Ru(CH3NC(CH3)NCH2)(Me-amd)(CO)2 adsorbed on Ru(0001) precovered with 12.6 Si per nm² (1.59 nm² cell, Me-amd: N,N'-dimethylacetamidinate) was studied in rev-vdW-DF2 (remark: the surface itself rearranges; the layer rearranges into a higher form than its reference, and a lower one may exist; an adsorbed state may be short-lived; the layer has a lower arrangement that the search missed; the search may have missed a lower arrangement of the layer), where its longest ruthenium-carbon bond length in the adsorbate equals 1.98 Å and its longest carbon-oxygen bond length in the adsorbate equals 1.20 Å.